Calculations on an isolated Nb impurity in polar HfO2 at Δμ(O) = −2 eV with VASP (PBEsol, Makov-Payne) (remark: Fermi level 2 eV below the conduction edge) yield an E_form of 0.326 eV.